Computed values

We ran LDA on CdMg3O4 (space group Pm-3m) and found that its theoretical lowest direct band-gap energy E_dir is 3.045 eV.

We ran GGA-PBE on BLaN2 (space group P-1) (+1.5% biaxial strain in the (010) plane) and found that its theoretical lowest direct band-gap energy E_dir is 2.353 eV.

We ran PBE+D4 on an ultrathin sheet of Al2GaIn3Se4Te2 (+1.5% uniaxial strain along a shortest lattice vector) and found that its theoretical lowest direct band-gap energy E_dir is 1.621 eV.

When BrInO (space group Pmmn) is calculated with GW (G0W0@PBE), the theoretical lowest direct band-gap energy E_dir is 3.690 eV.